LaHfNO2 in Pmma by r²SCAN => directionally averaged hole effective mass (harmonic mean) 0.637 m_0
Al3PAs2 in Imm2, -1.5% uniaxial strain along [010] by PBE+D3 => directionally averaged hole effective mass (harmonic mean) 0.274 m_0